DFT results

## CaSi4O9 (P21)
HSE06 results
calculated minimum direct band gap: 6.73 eV

## lead pyrotantalate (Pb2Ta2O7) (R-3m)
r²SCAN results
calculated minimum direct band gap: 3.10 eV

## CoAlO3 (R3c)
PBE0 results
calculated minimum direct band gap: 4.67 eV
volumetric mass density: 5.28 g/cm³
E_compound − E_competing phases: 44 meV/atom

## In4SeS5 (Pmmn)
HSE06 results
calculated minimum direct band gap: 1.26 eV

## Pt2Br3F5 (P-1)
HSE06 results
calculated minimum direct band gap: 2.35 eV
bandgap calculated with spin–orbit coupling (SOC): 2.31 eV

## Ca4NdV3O13 (P-3)
r2SCAN+U results
remark: 4f levels left out
calculated minimum direct band gap: 1.88 eV

## Sr2ZrGeO6 (Ima2)
HSE06 results
calculated minimum direct band gap: 4.69 eV
bandgap calculated with spin–orbit coupling (SOC): 4.53 eV

## Ga2Al2O5 (C2/c)
HSE06 results
calculated minimum direct band gap: 4.72 eV
bandgap calculated with spin–orbit coupling (SOC): 4.65 eV
volumetric mass density: 3.68 g/cm³
E_compound − E_competing phases: 48 meV/atom

## Ca3ZnMnO6 (R-3c)
HSE06 results
calculated minimum direct band gap: 4.36 eV

## MgMo2O7 (P21/c)
HSE06 results
calculated minimum direct band gap: 5.31 eV
bandgap calculated with spin–orbit coupling (SOC): 5.31 eV
volumetric mass density: 3.35 g/cm³
E_compound − E_competing phases: 8 meV/atom

## vanadium(II) phosphate (V3(PO4)2) (Cmc21)
r2SCAN+U results
calculated minimum direct band gap: 2.28 eV

## Nb2O3 (R-3)
HSE06 results
calculated minimum direct band gap: 0.62 eV

## Rb2Si3O7 (P63/mmc)
HSE06 results
calculated minimum direct band gap: 6.56 eV

## AuSbP2F12 (Cmce)
HSE06+D3 results
calculated minimum direct band gap: 5.39 eV
bandgap calculated with spin–orbit coupling (SOC): 5.22 eV
volumetric mass density: 3.89 g/cm³
E_compound − E_competing phases: 142 meV/atom

## Li2SrBr4 (Imma)
HSE06 results
calculated minimum direct band gap: 5.65 eV

## BiAlO3 (P21/c)
HSE06 results
calculated minimum direct band gap: 4.07 eV

## Li4MgZr3N6 (Cm)
HSE06 results
calculated minimum direct band gap: 3.38 eV
bandgap calculated with spin–orbit coupling (SOC): 2.88 eV

## LiAg3Ge2O6 (P63/mcm)
HSE06 results
calculated minimum direct band gap: 2.05 eV
bandgap calculated with spin–orbit coupling (SOC): 2.04 eV

## Sc2Te2S (R-3m)
HSE06 results
calculated minimum direct band gap: 1.62 eV
bandgap calculated with spin–orbit coupling (SOC): 0.37 eV

## LaMgSiO4F (C2/c)
HSE06 results
calculated minimum direct band gap: 7.46 eV

## Si5P3H (R3m)
HSE06 results
calculated minimum direct band gap: 1.47 eV

## Tl4Ca8FeTiTa10O39 (P1)
HSE06 results
calculated minimum direct band gap: 1.84 eV

## MgCd4O5 (I4/mmm)
HSE06 results
calculated minimum direct band gap: 2.32 eV
bandgap calculated with spin–orbit coupling (SOC): 1.20 eV

## Na3NbS4 (P-421c)
HSE06 results
calculated minimum direct band gap: 2.71 eV
bandgap calculated with spin–orbit coupling (SOC): 2.70 eV

## cadmium orthotellurate (Cd3TeO6) (R-3)
HSE06 results
calculated minimum direct band gap: 2.48 eV

## NaCa2NiCl3 (P4/mmm)
r2SCANh results
calculated minimum direct band gap: 1.74 eV
volumetric mass density: 2.56 g/cm³
E_compound − E_competing phases: 313 meV/atom

## LuHfTaO6 (Pc)
HSE06 results
calculated minimum direct band gap: 5.16 eV
volumetric mass density: 9.78 g/cm³
E_compound − E_competing phases: 46 meV/atom

## Mg6SnSe8 (Fm-3m)
HSE06 results
calculated minimum direct band gap: 1.35 eV

## Na3Ga3SiSe8 (P4/nbm)
HSE06 results
calculated minimum direct band gap: 2.62 eV

## BaLaHOF2 (R-3m)
HSE06 results
calculated minimum direct band gap: 5.24 eV
bandgap calculated with spin–orbit coupling (SOC): 4.92 eV

## Be2PN3 (Cc)
r²SCAN results
calculated minimum direct band gap: 4.23 eV

## CsGa(NH2)F3 (P212121)
HSE06 results
calculated minimum direct band gap: 5.42 eV
bandgap calculated with spin–orbit coupling (SOC): 5.42 eV
volumetric mass density: 3.41 g/cm³
E_compound − E_competing phases: 72 meV/atom